* Ag$_3$SbCl$_8$ (space group No. 21): r2SCAN+rVV10 shifted to the HSE06 gap calculated onset above band gap 0.09 eV, onset of direct absorption at 10 per μm 1.90 eV, direct absorption at 589 nm 9.1 per μm, efficiency of an ideal solar cell 0.5 μm thick by direct absorption 26.9 %
* CaYCuTeS$_2$ (space group No. 63): r2SCAN shifted to the HSE06 gap calculated onset above band gap 1.23 eV, onset of direct absorption at 10 per μm 3.11 eV, direct absorption at 589 nm 0.40 per μm, efficiency of an ideal solar cell 0.5 μm thick by direct absorption 11.9 %
* Y$_4$N$_2$Te$_2$S (space group No. 12): r2SCAN shifted to the HSE06 gap calculated onset above band gap 0.23 eV, onset of direct absorption at 10 per μm 3.17 eV, direct absorption at 589 nm 2.4 per μm, efficiency of an ideal solar cell 0.5 μm thick by direct absorption 21.2 %
* SnB$_2$S$_4$ (space group No. 14): r2SCAN shifted to the HSE06 gap calculated onset above band gap 0.37 eV, onset of direct absorption at 10 per μm 3.11 eV, direct absorption at 589 nm 0.00 per μm, efficiency of an ideal solar cell 0.5 μm thick by direct absorption 6.6 %